First-principles data

crystal	system	theory	remark	result
pristine (100) face of TiN	ordered monolayer of C6H6O (R-OH → RO* + ½ H2, R = phenyl)	r²SCAN+rVV10 on rev-vdW-DF2 geometries	not checked against measurements; a small difference, which magnifies errors	grafting energy per additional molecule between grafting densities of 3.74 and 4.48 nm⁻² (negative = favourable) -1.6 eV
β-Si₃N₄(0001) surface bearing 6.0 OH and 6.0 NH per square nanometer	ordered monolayer of the silanetriol C12H25F3O3Si (O-H* + R-Si(OH)3 → O-Si(OH)2R* + H2O, R = 12,12,12-trifluorododecyl)	optB88-vdW on rev-vdW-DF2 geometries	not checked against measurements; the silanes aren't cross-linked; the uncoated surface has a lower, rebuilt form; a small difference, which magnifies errors	grafting energy per additional molecule between grafting densities of 2.00 and 4.00 nm⁻² (negative = favourable) -1.0 eV
bare Pt(111)	ordered monolayer of the thiol C6H5F9S (R-SH → RS* + ½ H2, R = 1H,1H,2H,2H-perfluorohexyl)	BEEF-vdW on rev-vdW-DF2 geometries	not checked against measurements; a small difference, which magnifies errors	grafting energy per additional molecule between grafting densities of 2.50 and 3.00 nm⁻² (negative = favourable) -1.1 eV; grafting energy per additional molecule between grafting densities of 3.00 and 3.75 nm⁻² (negative = favourable) -1.5 eV
adsorbate-free rutile-type SnO₂(110)	ordered monolayer of the thiol C11H22S (R-SH → RS* + H*, R = undec-10-enyl, H* on a surface anion)	r²SCAN+rVV10 on rev-vdW-DF2 geometries	not checked against measurements; sensitive to the slab's thickness; a small difference, which magnifies errors	grafting energy per additional molecule between grafting densities of 2.33 and 3.11 nm⁻² (negative = favourable) -2.4 eV; grafting energy per additional molecule between grafting densities of 3.11 and 4.66 nm⁻² (negative = favourable) -0.9 eV